DFT results

With rVV10, we obtain for beta-O [R-3m] (-1% biaxial strain in the (0001) plane) a CBM effective mass of 2.92 m₀.
Calculations on AlAu3O6 [P-1] with DFT (r2SCAN) yield a computed band gap Eg of 1.1 eV.
Calculations on a sheet of SnGeBi4Se8 with DFT-PBEsol (remark: doubtful) yield a work function of 5.5 eV.
With SevenNet-0 (machine-learned potential), we obtain for CrN6Ti5 [C2/m] (remark: not the ground state; without LO-TO splitting) a highest phonon wavenumber at q = 0 (without LO–TO splitting) of 555 cm^-1.
With rev-vdW-DF2, we obtain for AgBi2CuO2S2 [P-4m2] a computed direct band gap of 0.702 eV.
With DFT (r2SCAN), we obtain for CaO6SeSn [P312] a computed direct band gap of 3.122 eV.
Calculations on TaRu2 [P6422] with DFT (r2SCAN) yield a ΔEf of 0.0 eV per atom.
Calculations on Cd3STe2 [Imm2] (-1% biaxial strain in the (001) plane) with r²SCAN+rVV10 yield a CBM effective mass of 0.10 m₀.
Calculations on NiPt7 [Fm-3m] with EAM (force field) yield a bulk modulus K of 282 GPa.
With hybrid DFT (HSE06), we obtain for HgPb3S4 [P1] a computed band gap Eg of 1.3 eV.
With DFT (r2SCAN), we obtain for La5P4Sb [C2/m] (-1% biaxial strain in the (001) plane) a computed band gap Eg of 0.0 eV.
With r²SCAN+rVV10, we obtain for Se8TaZr3 [P-3m1] a V/N of 25 Å³/atom.
Calculations on Ag4Ge3Sr [P4/mmm] with DFT-PBEsol yield a bulk modulus K of 78 GPa.
Calculations on GeIr6Sn [P42/mcm] with DFT-PBEsol yield a V/N of 15 Å³/atom.
Calculations on Ni2AgS4 [Fd-3m] with TM yield a density of states within about 0.4 eV of the Fermi energy of 0.626 states/eV per atom.
With r²SCAN+rVV10, we obtain for Sc2Se [P-3m1] a density of states within about 0.2 eV of the Fermi energy of 0.936 states/eV per atom.
With DFT (r2SCAN), we obtain for AgPd [P21/m] a bulk modulus K of 138 GPa.
Calculations on Ge4O9Pb [C2] (+3.6% uniaxial strain along [100], other dimensions held) with LAK (remark: doubtful) yield a CBM effective mass of 1.89 m₀.
With mBEEF, we obtain for Cu3Ni2 [P-3m1] a density of states within about 0.2 eV of the Fermi energy of 0.986 states/eV per atom.
Calculations on Co3Ni2RuSi4 [C2/m] with DFT (r2SCAN) yield a V/N of 12 Å³/atom.
Calculations on CGe3Sn4 [P3m1] (+5.4% shear strain between [0001] and [1-100]) with HISS yield a density of states within about 0.2 eV of the Fermi energy of 0.076 states/eV per atom, a strain energy of 8.310 meV per atom and a shear stress τ of 1.992 GPa.
With hybrid DFT (HSE06), we obtain for Ga2SnTe [I-42d] (+3% uniaxial strain along [100], other dimensions held) a computed band gap Eg of 0.4 eV.
With DFT (r2SCAN), we obtain for Cd4Se5Sn [I4/mmm] (on the lattice of Cd4SnS5) a density of states within about 0.2 eV of the Fermi energy of 0.139 states/eV per atom.
With DFT (r2SCAN), we obtain for NiW4 [I4/m] (-1% biaxial strain in the (001) plane) a V/N of 15 Å³/atom.